DFT results

When La(SeO3)Cl (space group Pnma) is calculated with r²SCAN, the electron density-of-states effective mass is 13 m_0, the effective density of states in the conduction band at room temperature is 1.2e+21 cm⁻³, the energy offset of the second conduction band from the first is 0.00 eV, the effective mass of a hole (m*_h) is 12 m_0, the hole DOS effective mass is 18 m_0 and the hole effective density of states (Nv) at room temperature is 1.9e+21 cm⁻³.
When Nb2PdGa (space group P4/mmm) is calculated with r²SCAN, the Pd quadrupolar coupling constant C_Q (absolute value) is 92.0 MHz, the position of the highest-frequency peak in the palladium NQR spectrum is 27.6 MHz, the gallium electric field gradient (V_zz) is -6.65 ×10²¹ V/m², the asymmetry parameter of the electric field gradient at Ga is 0.00, the Ga quadrupolar coupling constant C_Q (absolute value) is 27.5 MHz and the position of the highest-frequency peak in the gallium NQR spectrum is 13.8 MHz.
We ran r²SCAN on BaZrGe3O9 (space group P-6c2) and found that its B/G is 2.41, its compressional wave velocity is 5.77 km/s, its transverse sound velocity is 2.98 km/s, its average sound velocity is 3.34 km/s, its Debye temperature is 397 K and its minimum lattice thermal conductivity is 1.0 W/(m·K).
When HfPd (space group Cmcm) is calculated with r²SCAN, the Pd quadrupolar coupling constant C_Q (absolute value) is 168 MHz and the position of the highest-frequency peak in the palladium NQR spectrum is 49.6 MHz.
We ran r²SCAN+rVV10 on SrPd2Bi2 (space group C2/m) and found that its strontium electric field gradient (V_zz) is -4.09 ×10²¹ V/m², its asymmetry parameter of the electric field gradient at Sr is 0.47, its Sr quadrupolar coupling constant C_Q (absolute value) is 30.2 MHz, its position of the highest-frequency peak in the strontium NQR spectrum is 4.94 MHz, its palladium electric field gradient (V_zz) is -3.31 ×10²¹ V/m² and its asymmetry parameter of the electric field gradient at Pd is 0.34.
We ran r²SCAN on K2NaIrO4 (space group I-4) and found that its Bader volume averaged over K sites is 18.7 Å³, its Bader volume averaged over Na sites is 9.6 Å³, its Bader volume averaged over Ir sites is 19.3 Å³ and its Bader volume averaged over O sites is 16.8 Å³.
We ran r²SCAN on Au4In3Sn (space group I4/mmm) and found that its imaginary part of the interband dielectric function at 0.5 eV is 69, its imaginary part of the interband dielectric function at 0.75 eV is 44, its imaginary part of the interband dielectric function at 1 eV is 24, its imaginary part of the interband dielectric function at 1.25 eV is 23, its imaginary part of the interband dielectric function at 1.5 eV is 29 and its imaginary part of the interband dielectric function at 2 eV is 20.
When Mg3ZnO4 (space group R-3m) is calculated with HSE, the calculated direct gap E_g^dir is 5.23 eV and the calculated energy gap including spin-orbit interaction is 5.19 eV.
When SnNb3Se6 (space group P6_322) is calculated with r²SCAN, the ratio of absorption cross-section to particle volume for a small sphere suspended in water at wavelengths of 400 to 700 nm is 8.9 μm²/μm³ and the ratio of absorption cross-section to particle volume for a small sphere suspended in water at wavelengths of 700 to 1350 nm is 1.7 μm²/μm³.
We ran r²SCAN+rVV10 on ordered Bi2Te1.5Se1.5 (space group Cm) and found that its Bi 6s orbital occupancy per atom is 2.0, its centre of gravity of the occupied Bi 6s states with respect to the top of the valence band is -10.69 eV, its Bi 6p orbital occupancy per atom is 2.5, its Te 5s orbital occupancy per atom is 1.9, its centre of gravity of the occupied Te 5s states with respect to the top of the valence band is -10.73 eV and its Te 5p orbital occupancy per atom is 4.3.
When KTbTeSe (space group R3m) is calculated with r²SCAN+rVV10, the minimum Tb–Se interatomic distance is 2.91 Å, the minimum Tb–Te interatomic distance is 3.08 Å and the minimum K–Se interatomic distance is 3.31 Å.
When Ti5Mn3 (space group P4/mmm) is calculated with r²SCAN, the maximum ρλ over the transport axes is 33.4 ×10⁻¹⁶ Ω m² and the spin polarisation of the current is 50 %.